Calculated properties

With r²SCAN+SOC, we obtain for Pb substituting for Nb (12-fold site) in Nb3B2 [P4/mbm] (16.7% Pb) a density of states within about 0.4 eV of the Fermi energy of 0.456 states/eV per atom.
Calculations on a neutral Pd vacancy (13-fold site) in Pd5Al2 [P-1] (28-atom cell) with PBEsol yield a density of states within about 0.4 eV of the Fermi energy of 0.412 states/eV per atom.
With mBEEF, we obtain for a substitutional Pd impurity at the Co site (site 2 of 2) in tetragonal TiCo4Al5 [P4/mmm, no. 123] (substituted fraction x = 1/16) a density of states within about 0.4 eV of the Fermi energy of 0.498 states/eV per atom.
Calculations on S substituting for P in In2PSb [P3m1] (1 in 9) with HSE06 yield a density of states within about 0.4 eV of the Fermi energy of 0.105 states/eV per atom.
Calculations on orthorhombic Ti6Zn5CoN2 [Imma, no. 74] (long dopant–dopant distance) with r²SCAN+rVV10 yield a density of states within about 0.4 eV of the Fermi energy of 0.702 states/eV per atom and an energy of the pair relative to the two isolated defects of -0.033 eV.
Calculations on a neutral Y-on-Ga antisite (next to 5 Ga) in YAuGa6 [P4/mmm] (32-atom cell) with HSE06 yield a density of states within about 0.4 eV of the Fermi energy of 0.266 states/eV per atom.
With r²SCAN+rVV10, we obtain for a neutral Ni vacancy in monoclinic ZrTi2NiSi4 [Pm, no. 6] (supercell size: 32 atoms) a density of states within about 0.4 eV of the Fermi energy of 0.507 states/eV per atom.
With HSE06, we obtain for monoclinic FeCr2Te4 [C2/m, no. 12] a density of states within about 0.4 eV of the Fermi energy of 0.256 states/eV per atom, a DOS spin polarization near EF of 19.52 % and a maximum site-projected spin moment of 3.352 μB.
Calculations on Zr3PdNi3As4 [Pm] with HSE06 yield a density of states within about 0.4 eV of the Fermi energy of 0.189 states/eV per atom.
With AM05, we obtain for orthorhombic chromium tetraboride (CrB4) [Immm, no. 71] a density of states within about 0.4 eV of the Fermi energy of 0.128 states/eV per atom.
Calculations on a substitutional Pb impurity at the Zr site (site 1 of 3) in monoclinic Zr5P2Se4 [C2/m, no. 12] (substituted fraction x = 1/15) with rev-vdW-DF2 yield a density of states within about 0.4 eV of the Fermi energy of 0.432 states/eV per atom.
With HISS, we obtain for a substitutional In impurity at the Al site in tetragonal Pd2CuAl4 [P4/mmm, no. 123] (substituted fraction x = 1/16) a density of states within about 0.4 eV of the Fermi energy of 0.248 states/eV per atom.
Calculations on Pt substituting for Pd in ScPdNiSi3 [C2/m] (1 in 8) with r²SCAN+SOC yield a density of states within about 0.4 eV of the Fermi energy of 0.359 states/eV per atom.
Calculations on a neutral Ag vacancy in tetragonal Pd2AgZn [P4/mmm, no. 123] (supercell size: 32 atoms) with PBEsol yield a density of states within about 0.4 eV of the Fermi energy of 0.270 states/eV per atom.
With r2SCAN, we obtain for tetragonal Zr2RuPt3Si4 [P-4m2, no. 115] a density of states within about 0.4 eV of the Fermi energy of 0.320 states/eV per atom.
Calculations on Ni5Ga2Sb [I4/mmm] with r²SCAN+SOC yield a density of states within about 0.4 eV of the Fermi energy of 0.508 states/eV per atom.
Calculations on Pt3B2 [R-3c] with AM05 yield a density of states within about 0.4 eV of the Fermi energy of 0.155 states/eV per atom.
With HSE06, we obtain for orthorhombic ZrAuZn2 [Cmcm, no. 63] a density of states within about 0.4 eV of the Fermi energy of 0.372 states/eV per atom.
With optPBE-vdW, we obtain for a substitutional I impurity at the Se site in trigonal HfTaS2Se2 [P-3m1, no. 164] (substituted fraction x = 1/8) a density of states within about 0.4 eV of the Fermi energy of 0.331 states/eV per atom.
With LDA, we obtain for cubic LaScNi4 [F-43m, no. 216] a density of states within about 0.4 eV of the Fermi energy of 0.712 states/eV per atom.
Calculations on a neutral Te antisite on the Y site (11-fold site) in hexagonal Y6AlTe2 [P-62m, no. 189] (supercell size: 27 atoms) with PBEsol yield a density of states within about 0.4 eV of the Fermi energy of 0.991 states/eV per atom.
Calculations on Ti4WGe3 [I4/mcm] with EV93 yield a density of states within about 0.4 eV of the Fermi energy of 0.739 states/eV per atom.
Calculations on rhombohedral Ga2Al2N3P [R3m, no. 160] with LDA yield a density of states within about 0.4 eV of the Fermi energy of 0.103 states/eV per atom.
With LDA, we obtain for a neutral Cu antisite on the As site in rhombohedral CuGeAsSe [R3m, no. 160] (supercell size: 28 atoms) a density of states within about 0.4 eV of the Fermi energy of 0.250 states/eV per atom.